Calculated properties

Cs2TcCl5F (space group I4mm) by r2SCAN+rVV10 -> average Bader volume of Cs 35.9 Å³, average Bader volume of Tc 11.9 Å³, average Bader volume of Cl 29.8 Å³, average Bader volume of F 18.3 Å³
MgNi4Si2 (space group I4/mcm) by DFT (r2SCAN) -> average Bader volume of Mg 6.1 Å³, average Bader volume of Ni 13.4 Å³, average Bader volume of Si 13.6 Å³
A15 V3Au by DFT (r2SCAN) -> average Bader volume of V 11.8 Å³, average Bader volume of Au 22.9 Å³
Ca(AsF6)(BF4) (space group Pnma) by DFT (r2SCAN) -> average Bader volume of Ca 11.5 Å³, average Bader volume of B 1.0 Å³, average Bader volume of As 5.0 Å³, average Bader volume of F 14.0 Å³
Hf4MnGa3 (space group Pmm2) by DFT (r2SCAN) -> average Bader volume of Hf 16.3 Å³, average Bader volume of Mn 19.3 Å³, average Bader volume of Ga 20.8 Å³
Cs2Ni(SO4)2·6H2O (space group P2_1/c) by r2SCAN+U -> average Bader volume of Cs 36.2 Å³, average Bader volume of Ni 9.0 Å³, average Bader volume of H 1.7 Å³, average Bader volume of S 3.6 Å³, average Bader volume of O 17.5 Å³
MgMn2V4O12 (space group C2) by r2SCAN+U -> average Bader volume of Mg 5.1 Å³, average Bader volume of Mn 9.7 Å³, average Bader volume of V 8.1 Å³, average Bader volume of O 16.0 Å³
Na2Pa2USe6 (space group C2/m) by r2SCAN+rVV10 -> average Bader volume of Na 9.5 Å³, average Bader volume of Pa 21.8 Å³, average Bader volume of U 22.3 Å³, average Bader volume of Se 36.6 Å³
NaBaGaSe3 (space group Pnma) by r2SCAN+rVV10 -> average Bader volume of Na 10.1 Å³, average Bader volume of Ba 27.7 Å³, average Bader volume of Ga 14.3 Å³, average Bader volume of Se 38.5 Å³
Mn2Pd3CuIn2 (space group R3m) by DFT (r2SCAN) -> average Bader volume of Mn 12.1 Å³, average Bader volume of Pd 18.7 Å³, average Bader volume of Cu 14.6 Å³, average Bader volume of In 16.3 Å³
Na4CeAc3S8 (space group R-3m) by r2SCAN+rVV10 -> average Bader volume of Na 9.9 Å³, average Bader volume of Ce 20.8 Å³, average Bader volume of Ac 24.5 Å³, average Bader volume of S 36.0 Å³
Fe4Pt (space group I4/m) by DFT (r2SCAN) -> average Bader volume of Fe 11.2 Å³, average Bader volume of Pt 18.4 Å³
alpha-MnMoO4-type chromium(III) vanadate (space group C2/m) by r2SCAN+U -> average Bader volume of Cr 7.7 Å³, average Bader volume of V 7.5 Å³, average Bader volume of O 13.8 Å³
Fe5Zn2Al (space group I4/mmm) by DFT (r2SCAN) -> average Bader volume of Fe 13.2 Å³, average Bader volume of Zn 12.7 Å³, average Bader volume of Al 7.8 Å³
BiTiS2 (space group P3m1) by r2SCAN+rVV10 -> average Bader volume of Bi 28.7 Å³, average Bader volume of Ti 9.1 Å³, average Bader volume of S 23.2 Å³
SrMg3(CO3)4 (space group R32) by DFT (r2SCAN) -> average Bader volume of Sr 16.0 Å³, average Bader volume of Mg 4.7 Å³, average Bader volume of C 2.9 Å³, average Bader volume of O 14.0 Å³
Li6OsN4 (space group P4_2/nmc) by DFT (r2SCAN) -> average Bader volume of Li 3.1 Å³, average Bader volume of Os 15.8 Å³, average Bader volume of N 18.3 Å³
Sr3Mg4Ga4 (space group Immm) by DFT (r2SCAN) -> average Bader volume of Sr 21.3 Å³, average Bader volume of Mg 10.1 Å³, average Bader volume of Ga 44.8 Å³
LaScSn (space group I4/mmm) by DFT (r2SCAN) -> average Bader volume of La 27.8 Å³, average Bader volume of Sc 17.8 Å³, average Bader volume of Sn 43.4 Å³
Cs6Au2Br3Cl (space group C2/m) by r2SCAN+rVV10 -> average Bader volume of Cs 40.5 Å³, average Bader volume of Au 50.5 Å³, average Bader volume of Br 48.2 Å³, average Bader volume of Cl 41.0 Å³
Li3Ba6I14 (space group P3) by r2SCAN+rVV10 -> average Bader volume of Li 4.1 Å³, average Bader volume of Ba 29.7 Å³, average Bader volume of I 51.2 Å³
Ir6In5B2 (space group P-62m) by DFT (r2SCAN) -> average Bader volume of Ir 19.7 Å³, average Bader volume of In 17.0 Å³, average Bader volume of B 6.1 Å³
CrZn2Al (space group P4/mmm) by DFT (r2SCAN) -> average Bader volume of Cr 13.3 Å³, average Bader volume of Zn 15.8 Å³, average Bader volume of Al 11.7 Å³
TlBa2CuO5 (space group P4/mmm) by DFT (r2SCAN) -> average Bader volume of Tl 18.5 Å³, average Bader volume of Ba 21.5 Å³, average Bader volume of Cu 9.4 Å³, average Bader volume of O 13.4 Å³
LiCdIn2Cl5 (space group Cmc2_1) by r2SCAN+rVV10 -> average Bader volume of Li 3.6 Å³, average Bader volume of Cd 16.1 Å³, average Bader volume of In 28.7 Å³, average Bader volume of Cl 30.7 Å³
MgHfCuAu (space group F-43m) by DFT (r2SCAN) -> average Bader volume of Mg 5.6 Å³, average Bader volume of Hf 14.6 Å³, average Bader volume of Cu 19.4 Å³, average Bader volume of Au 28.8 Å³
double perovskite Sr2YbSbO6 by DFT (r2SCAN) -> average Bader volume of Sr 16.5 Å³, average Bader volume of Yb 11.7 Å³, average Bader volume of Sb 8.8 Å³, average Bader volume of O 14.1 Å³
Mg2Cr2O7 (space group C2/m) by r2SCAN+U -> average Bader volume of Mg 4.8 Å³, average Bader volume of Cr 7.0 Å³, average Bader volume of O 15.0 Å³
C12H18N2O4 (space group P-1) by r2SCAN+rVV10 -> average Bader volume of C 8.4 Å³, average Bader volume of H 5.5 Å³, average Bader volume of O 18.2 Å³, average Bader volume of N 9.1 Å³
C4H13Cl2N5O2 (space group C2/c) by r2SCAN+rVV10 -> average Bader volume of C 7.3 Å³, average Bader volume of H 2.8 Å³, average Bader volume of O 18.9 Å³, average Bader volume of N 15.4 Å³, average Bader volume of Cl 34.5 Å³
InGaSeS (space group P3m1) by r2SCAN+rVV10 -> average Bader volume of In 22.5 Å³, average Bader volume of Ga 17.3 Å³, average Bader volume of Se 31.8 Å³, average Bader volume of S 29.8 Å³
YNiSn2 (space group Cmcm) by DFT (r2SCAN) -> average Bader volume of Y 17.5 Å³, average Bader volume of Ni 16.9 Å³, average Bader volume of Sn 26.5 Å³